Simulation summary

Formula  Symmetry  Case  Method  Remark  Result  observed
ScPdSn  P6_3mc, no. 186  -  PBEsol  -  lowest zone-center optical phonon frequency (negative if imaginary) 78.50 cm-1  -
NbW2MoC4  Cmm2, no. 35  -  r2SCAN  -  volume 10.7 Å^3/atom  -
Li2TeS3  Cc, no. 9  -  r2SCAN  doubtful: it relaxed to a cell whose proportions differ from the given one's by over 8%  total (electronic + ionic) dielectric constant 10.7  -
Ge5Pb3C6  Cm, no. 8  -  r2SCAN  -  density of electronic states g(E) within roughly 0.4 eV on either side of the Fermi level 0.229 states/eV per atom  -
C2Br4S2  P2_1/c, no. 14  -  r²SCAN+D3(BJ)  -  calculated energy band gap 2.64 eV  -
Zr2RuZn  P4/mmm  -  revTPSS  doubtful  average v_F 3.517 10⁵ m/s  -
Ca2AuAl7  P4mm, no. 99  -  PET-OMAD-S (machine-learned potential)  -  elastic stiffness constant C44 32.83 GPa; ν_VRH 0.292; speed of sound (longitudinal, polycrystalline) 5.242 km s⁻¹; polycrystalline transverse sound velocity 2.843 km s⁻¹; Debye temperature Θ_D from the average sound velocity 346.6 K  -
Sc2AsTe  P6_3/mmc, no. 194  under biaxial strain of -3% in the (0001) plane  r2SCAN  -  density of electronic states g(E) within roughly 0.2 eV on either side of the Fermi level 0.506 states/eV per atom; strain-induced change in total energy 18.94 meV/atom; average in-plane normal stress (+ tensile, − compressive) -4.619 GPa  -
double perovskite Sr2AlTaO6  Fm-3m  -  AM05  -  calculated minimum direct band gap 3.636 eV  -
PtNiTe4  P2/m, no. 10  -  r²SCAN+D3(BJ)  -  mass per unit volume 8.934 g/cm^3; avg. NN distance r_NN 2.615 Å; unit-cell edge length a 5.264 Å; lattice parameter b 3.944 Å; c-axis lattice parameter 6.841 Å; β angle of the conventional unit cell 90.29 deg  -
Cu2InGaSe4  I-4, no. 82  -  r2SCAN  -  VRH shear modulus G 27.03 GPa; Hill-averaged Young's modulus 71.09 GPa; maximum zone-centre vibrational frequency of the computational cell 232.0 cm-1; CuGaSe2–CuInSe2 mixing energy (I-42d endmembers as reference) 3.545 meV/atom; ν_VRH 0.315; speed of sound (longitudinal, polycrystalline) 4.223 km s⁻¹  -
scheelite-type YVO4  -  -  PBEsol+U  -  calculated energy band gap 3.04 eV  YVO4 (I41/amd): optical gap 4.0 eV (absorption edge, approximate)